DFT results

1. monoclinic HfO2 in P21/c, La on Hf's site next to W on Hf's site, charge -1, spin 1, about C1 symmetry, nucleus: W with 7 O at 1.97 to 2.21 Å, part of the defect and with the most spin: DD-PBE0 on HSE06 geometries Voronoi spin population of the atom 1.479 electrons